Calculated properties

GaAl5N5P (R3), Ge substituting for Al (site 1 of 3), 1 in 10 by rMS-RPBEl (remark: doubtful: it includes the strain energy of another functional's geometry) → substitution energy E_sub 3.65 eV
Au3Cu (Pm-3m), Pb at the Au position, 1 in every 24 substituted by DFT-PBEsol → substitution energy E_sub 0.80 eV
Zr3S3Se2Te (P3m1), Sc at the Zr position (next to 6 S), 1 in every 12 substituted by DFT (LDA) (remark: doubtful: it includes the strain energy of another functional's geometry) → substitution energy E_sub -0.05 eV
Mg3RhAg (C2/c), In at the Mg position (next to 2 Ag, 9 Mg and 3 Rh), 1 in every 18 substituted by rev-vdW-DF2 (remark: doubtful: it includes the strain energy of another functional's geometry) → substitution energy E_sub -0.21 eV
ordered Ta0.4Nb0.6Ru (P2/m), Pb at the Ta position, 1 in every 6 substituted by DFT-PBEsol → substitution energy E_sub 2.00 eV
La2Rh3ZnSi4 (P-4m2), Co at the Rh position (5-fold site), 1 in every 12 substituted by DFT-HSE06 → substitution energy E_sub 1.51 eV
CsLiTlBi (R3m), Sn at the Bi position, 1 in every 8 substituted by DFT-r2SCAN → substitution energy E_sub 0.98 eV
ordered SnS0.75Se1.25 (P3m1), I at the Se position (site 2 of 5), 1 in every 15 substituted by HSE06+D3(BJ) (remark: doubtful: it includes the strain energy of another functional's geometry) → substitution energy E_sub 0.30 eV
Ti2Rh (I4/mmm), Cu at the Ti position, 1 in every 18 substituted by BLYP (remark: doubtful: it includes the strain energy of another functional's geometry) → substitution energy E_sub 1.28 eV
RhAl3 (P42/mnm), Ga at the Al position (2-fold site), 1 in every 24 substituted by r2SCAN+rVV10 → substitution energy E_sub 0.14 eV
Au5InGe (P4/mmm), Sn at the In position, 1 in every 4 substituted by SG4 (remark: doubtful: it includes the strain energy of another functional's geometry) → substitution energy E_sub 0.19 eV
BaCu2GeSe4 (P3121), Pb at the Cu position, 1 in every 6 substituted by SCAN (remark: doubtful: it includes the strain energy of another functional's geometry) → substitution energy E_sub 0.83 eV